DFT results

crystal & space group & functional & energy of formation [eV/atom] \\
\hline
monoclinic Ag₇PbP₃S₁₂ & #14 & PBE+D3 & -0.23 \\